DFT results

HSE06, on the structure from r2SCAN run on Gd4Al4O11 [No. 6] finished: high-frequency dielectric constant (HSE06) = 4.83
r2SCAN, for one domain at 0 K run on YAl7N8 [P3m1] finished: unsigned longitudinal piezoelectric modulus d in the c direction = 6.5 pC/N